DFT results

Compound & Space group & Case & experimental value & Theory & Remark & Surface formation energy [J m-2] \\
\hline
(110)-oriented Al$_{2}$PSb surface & #122 & 8.2 Å thick & - & GGA-PBEsol & - & 0.8 \\
(11-20)-oriented RbK3Na2As2 surface & P3m1 & thickness t = 10.6 Å & - & PET-OMat-S (machine-learned potential) & - & 0.3 \\
indium(III) arsenide (InAs) & #136 & (001) surface plane, 4.3 Å thick & InAs (F-43m): surface energy 0.43 J/m² (single crystal, (110) face, indentation) & WC & doubtful: it includes the strain energy of another functional's geometry & 0.5 \\
(10$\bar{1}$0)-oriented MgZn$_{2}$F$_{6}$ surface & #162 & 13.3 Å thick & - & HSE & - & 0.7 \\
(001)-oriented ScAgTe$_{2}$ surface & #113 & 4.6 Å thick & - & LDA & doubtful: it includes the strain energy of another functional's geometry & 0.3 \\
(100)-oriented Ca$_{2}$MoO$_{5}$ surface & #5 & 12.9 Å thick & - & HSE & - & 1.0 \\
(110)-oriented AgTeSe$_{4}$ surface & #13 & 7.9 Å thick & - & OFR2 & doubtful: it includes the strain energy of another functional's geometry & 0.1 \\
(11$\bar{2}$0)-oriented Ag$_{3}$Cu surface & #187 & 8.4 Å thick & - & HSE & doubtful: it includes the strain energy of another functional's geometry & 0.9 \\